First-principles data

Task: estimate the r2SCAN result for a Si dangling bond back-bonded to three Si atoms near the HfSiO4/Si(001) interface (0.5 Å into the Si from interface 2, the lower (001) face of Si against HfSiO4, total charge 0, reaction: Si• + HF → Si-F + H) (remark: one path at one site in one model; the released atom ends up bonded, not free; not checked against measurements).
Answer: forward activation energy 1.41 eV, activation energy of the reverse reaction 1.70 eV and ΔE = E_final − E_initial -0.28 eV

Q: What does RPBE give for a Si dangling bond (backed by two Si and one Ge, a model of the Pb1 centre) near the interface of Si0.75Ge0.25(001)/SiO2 interface with Si0.75Ge0.25 pseudomorphically strained to Si (1.0 Å into the Si0.75Ge0.25 from interface 1, total charge 0, reaction: Si-H + NH3 → Si-NH2 + H2) (remark: one path at one site in one model; the bonds that change differ from those named; an end point may not be fully relaxed; not checked against measurements)?
A: The forward activation energy is 1.95 eV, the activation energy of the reverse reaction is 1.68 eV and the ΔE = E_final − E_initial is 0.27 eV.

Q: What does HISS give for an O vacancy near the interface of amorphous HfO2 on single-layer WS2 (1.6 Å into the amorphous HfO2 from interface 2, total charge +1, reaction: H in the O vacancy → the vacancy + H on a nearby anion) (remark: one path at one site in one model; may include a change elsewhere in the stack; not checked against measurements)?
A: The forward activation energy is 3.03 eV.

Q: What does RPBE give for oxygen vacancy near the interface of germanium (001) with HfO2 (0.4 Å into the amorphous HfO2 from interface 1, the upper (001) face of Ge against HfO2, total charge 0, reaction: the O vacancy + H2 → 2 H on its cations) (remark: one path at one site in one model; the bonds that change differ from those named; not checked against measurements)?
A: The forward activation energy is 1.04 eV, the activation energy of the reverse reaction is 1.57 eV and the ΔE = E_final − E_initial is -0.53 eV.

Task: estimate the RPBE result for a C DB backed by three Si atoms near the interface of SiO2 with the polar faces of 4H-SiC, interface model 3 (0.7 Å into the 4H-SiC from interface 2, the C face, (000-1), of 4H-SiC against SiO2, total charge 0, reaction: C-H → bare C + H in a nearby bond) (remark: one path at one site in one model; the bonds that change differ from those named; the same calculation in HSE06 missed its lab check).
Answer: forward activation energy 3.50 eV, activation energy of the reverse reaction 0.23 eV and ΔE = E_final − E_initial 3.27 eV

Task: estimate the HISS result for an unsaturated bond on a Si atom bonded to three O atoms, close to the interface of SiO2 on Si(001) (3.1 Å into the amorphous SiO2 from interface 1, total charge 0, reaction: Si-F + H2O → Si-OH + HF) (remark: one path at one site in one model; not checked against measurements).
Answer: forward activation energy 1.52 eV, activation energy of the reverse reaction 1.11 eV and ΔE = E_final − E_initial 0.41 eV

Q: What does r²SCAN+rVV10 give for a Ge dangling bond back-bonded to three Ge atoms near the GeO2/Ge(110) interface (0.8 Å into the Ge from interface 2, total charge 0, reaction: Ge• + H2 → Ge-H + H) (remark: one path at one site in one model; the released atom ends up bonded, not free; not checked against measurements)?
A: The forward activation energy is 1.26 eV, the activation energy of the reverse reaction is 0.86 eV and the ΔE = E_final − E_initial is 0.40 eV.

Q: What does r2SCAN give for an oxygen vacancy close to the interface between amorphous SiO2 and (-201) β-Ga2O3 (5.1 Å into the amorphous SiO2 from interface 1, total charge 0, reaction: Si-Si + a free H atom → Si• + H-Si, or a bridge of H) (remark: one path at one site in one model; the start is hardly a minimum; not checked against measurements)?
A: The forward activation energy is 0.02 eV and the ΔE = E_final − E_initial is -1.28 eV.

Q: What does r²SCAN+rVV10 give for a regular Al-O bond near the interface of amorphous Al2O3 on β-Ga2O3(-201) (1.1 Å into the amorphous Al2O3 from interface 2, total charge 0, reaction: Al-O + H2 → Al-H + H-O) (remark: one path at one site in one model; not checked against measurements)?
A: The forward activation energy is 1.20 eV, the activation energy of the reverse reaction is 0.03 eV and the ΔE = E_final − E_initial is 1.16 eV.

Q: What does r2SCAN give for a N3≡Ga• dangling bond near the SiO2/GaN(1-100) interface (0.7 Å into the GaN from interface 2, total charge 0, reaction: Ga• + HF → Ga-F + H) (remark: one path at one site in one model; an end point may not be fully relaxed; more than one step, with one saddle converged; not checked against measurements)?
A: The forward activation energy is 1.40 eV and the activation energy of the reverse reaction is 0.62 eV.

Task: estimate the HISS result for a near-interface N dangling bond back-bonded to three Ga for SiO2 on polar Al0.25Ga0.75N faces (0.9 Å into the Al0.25Ga0.75N from interface 2, the N face, (000-1), of Al0.25Ga0.75N against SiO2, total charge 0, reaction: N-H → bare N + H on a nearby anion) (remark: one path at one site in one model; not checked against measurements).
Answer: forward activation energy 1.31 eV, activation energy of the reverse reaction 0.48 eV and ΔE = E_final − E_initial 0.83 eV

Task: estimate the r2SCAN result for an O vacancy near the interface of monoclinic HfO2 with its (001) face on amorphous SiO2 (1.7 Å into the monoclinic HfO2 from interface 2, total charge +1, reaction: H in the O vacancy → the vacancy + H on a nearby anion) (remark: one path at one site in one model; not checked against measurements).
Answer: forward activation energy 2.79 eV, activation energy of the reverse reaction 0.71 eV and ΔE = E_final − E_initial 2.08 eV

Task: estimate the HSE06 result for the Si dangling bond with one back bond each to Ge, O and Si near the SiO2/Si0.5Ge0.5(001) interface (Si0.5Ge0.5 strained to Si) (0.7 Å into the Si0.5Ge0.5 from interface 2, total charge 0, reaction: Si-H + H′2 → Si-H′ + HH′) (remark: one path at one site in one model; the reactants have a lower arrangement; this method missed its lab check).
Answer: forward activation energy 1.57 eV

Task: estimate the HSE06 result for near-interface trivalent silicon (two Si back bonds, one O back bond), HfO2 on Si(001) (0.6 Å into the Si from interface 2, the lower (001) face of Si against HfO2, total charge 0, reaction: among the atoms of Si-F + H2O, a step that breaks Si-F, Hf-O, O-Hf, Hf-O and O-H and forms Si-O, O-Hf, O-H, Hf-F and Hf-O) (remark: one path at one site in one model; a more direct path may be much lower; an end point may not be fully relaxed; more than one step, with one saddle converged; not checked against measurements).
Answer: forward activation energy 1.83 eV

Q: What does r²SCAN+rVV10 give for a Ga DB (Sb_2O back-bonded) near Al2O3/GaSb(001) with Ga termination (0.2 Å into the GaSb from interface 1, the upper cation-terminated (001) face of GaSb against Al2O3, total charge 0, reaction: Ga• + HF → Ga-F + H) (remark: one path at one site in one model; the released atom ends up bonded, not free; an end point may not be fully relaxed; the climb out of an intermediate well exceeds this barrier; a higher saddle may be missing; more than one step, with one saddle converged; the path dips below its start; the reactants have a lower arrangement; not checked against measurements)?
A: The forward activation energy is 0.74 eV.

Task: estimate the HISS result for a near-interface Si dangling bond with one Ge and two Si back-bonds under HfO2/SiO2 on Si-strained Si0.5Ge0.5(001) (0.6 Å into the Si0.5Ge0.5 from interface 4, the lower (001) face of Si0.5Ge0.5 against SiO2, total charge +1, reaction: Si-H + H on an anion → bare Si + H2) (remark: one path at one site in one model; the reactants have a lower arrangement; the same calculation in HSE06 missed its lab check).
Answer: forward activation energy 1.36 eV and ΔE = E_final − E_initial 1.03 eV

Q: What does HSE06 give for an ordinary bond between two As atoms in the near-interface region of Al2O3 on (001)-oriented, As-terminated In0.5Ga0.5As (1.2 Å into the In0.5Ga0.5As from interface 1, the upper As-terminated (001) face of In0.5Ga0.5As against Al2O3, total charge 0, reaction: among the atoms of As-As + NH3, a step that breaks As-Al, O-Al and N-H and forms As-H) (remark: one path at one site in one model; a more direct path may be much lower; the reactants have a lower arrangement; not checked against measurements)?
A: The forward activation energy is 1.23 eV.

Q: What does r2SCAN give for an N vacancy near the Si3N4/polar-Al0.25Ga0.75N interfaces (1.4 Å into the amorphous Si3N4 from interface 2, the N face, (000-1), of Al0.25Ga0.75N against Si3N4, total charge +1, reaction: the N vacancy + H2 → 2 H on its cations) (remark: one path at one site in one model; the bonds that change differ from those named; the reactants have a lower arrangement; not checked against measurements)?
A: The forward activation energy is 0.69 eV and the ΔE = E_final − E_initial is -0.46 eV.